DFT results

PBEsol run on La3CuSiSe7 [P6_3], Se-site Bi (site 2 of 3), 1 in 14 finished: substitutional energy = 3.19 eV
r2SCAN run on In5Al [Fmmm], neutral In vacancy (10-fold site), 24-atom cell finished: average outward displacement of the defect's nearest neighbors = -0.144 Å, maximum host-atom displacement Δr_max = 0.226 Å
HSE06 run on Nb3Ir4Zn [P4/mmm], (110) surface, 8.1 Å film finished: vacuum work function = 4.59 eV
revTPSS run on magnesium chromite [I4_1/amd], Cr-site Cd, 1 in 8 (remark: doubtful: the moment doesn't fit the electron count, so bands are partly filled on this k-mesh) finished: total spin moment m_s of the cell = 2.508 μ_B, largest atomic spin magnetic moment = 2.712 μ_B
HSE03 run on VSnO2 [R-3m] finished: largest atomic spin magnetic moment = 1.690 μ_B
PBEsol run on Zr2Pd9Ge [P4/mmm], Zr-site Nb, 1 in 4 (remark: doubtful: the average over energy may be far from the value at the Fermi level itself, and can even change the other way) finished: electronic DOS in a window of about ±0.4 eV centered on the Fermi energy = 0.348 states/eV per atom
r2SCAN run on Ru3Ir(100) slab [Imm2], 8.1 Å film finished: electronic DOS in a window of about ±0.2 eV centered on the Fermi energy = 1.442 states/eV per atom
r2SCAN+SOC run on ScPdSi(001) slab [Pnma], 3.7 Å film finished: electronic DOS in a window of about ±0.2 eV centered on the Fermi energy = 0.732 states/eV per atom
r2SCAN run on zinc-blende AlP [F-43m], Se substituting for Al, 1 in 27 (remark: doubtful) finished: calculated max. energy gap near E_F = 0.601 eV [measured: undoped AlP (F-43m): band gap 2.5 eV (300 K)]
HSE06 run on PtAu4Cu5 [P4/mmm] (remark: doubtful: it includes the strain energy of another functional's geometry) finished: ΔH_f = -0.12 eV/atom
r2SCAN run on BaSrY2O5 [Cm] finished: VRH shear modulus G = 47.11 GPa, Hill-averaged Young's modulus = 123.8 GPa, Ba2Y2O5–Sr2Y2O5 mixing energy (C2/m endmembers as reference) = 7.296 meV/atom, ν_VRH = 0.314, speed of sound (longitudinal, polycrystalline) = 5.717 km/s, polycrystalline shear wave velocity = 2.979 km/s
r2SCAN run on RbScGeBr6 [P312], (11-20) surface, 14.0 Å film finished: ionization potential = 6.68 eV
LDA run on Ag3Sn [I4/mmm], (100) surface, 4.2 Å film (remark: doubtful: it includes the strain energy of another functional's geometry) finished: surface energy per unit area = 1.01 J/m²
r2SCAN run on Sr2TcO4 [I4/mmm] finished: ΔH_f = -2.58 eV/atom
r2SCAN run on lutetium orthovanadate [C2/c], Lu-site Re, 1 in 4 (remark: doubtful: two programs disagree under PBEsol) finished: largest atomic spin magnetic moment = 1.585 μ_B
r2SCAN run on Cu2HgSnS4 [I-42m], Hg-site Mo, 1 in 4 finished: unit-cell parameter a = 5.614 Å, cell length c = 10.78 Å, ⟨d⟩ from the doped site to its 4 NNs = 2.291 Å, volume change per atom = -0.496 %
PET-OMAD-S (machine-learned potential) run on Ta4Ru3Al [P4/mmm] finished: cell volume per atom = 15.8 Å^3/atom
PET-OMat-S (machine-learned potential) run on ordered HgS0.25Te0.75 [Cm] finished: cell volume per atom = 34.4 Å^3/atom
r2SCAN+SOC run on KTlSe3 [Cmc21] finished: hole effective mass (harmonic mean over directions) = 1.011 m_0
SevenNet-0 (machine-learned potential) run on ThCr2Si2-type GdIr2Si2 (remark: not the ground state) finished: cell volume per atom = 16.8 Å^3/atom
HSE03 run on LuCuAs2(100) slab [P4/nmm], 9.5 Å film (remark: doubtful: it includes the strain energy of another functional's geometry) finished: surface energy per unit area = 1.27 J/m²
rVV10 run on LaH2I [R-3m], nanosheet, 1 layer finished: cleavage energy E_cl = 0.31 J/m²
DSH run on Sr4PSbCl2 [P2/m] finished: calculated energy gap = 1.97 eV
r2SCAN+D3(BJ) run on HfSnSe2Te2 [P-3m1], Hf-site Ta, 1 in 4 finished: unit-cell parameter a = 3.857 Å, cell length c = 12.96 Å, ⟨d⟩ from the doped site to its 6 NNs = 2.815 Å, volume change per atom = -1.964 %